Simulation summary

Compound  System  Functional  Ground-state QTAIM charge of O [e]  net Bader charge of the core-ionized oxygen atom, core-hole charge included [e]  ΔN_Bader of the adsorbate (core-hole state minus ground state, overestimates charge transfer)
bare GaN (10-10) substrate  O atom (bonded to C, and to Ga of the surface) of intact adsorbed CoCp(CO)2, 1.01 nm⁻² coverage  r2SCAN on r2SCAN+rVV10 geometries  -1.22  -0.74  0.37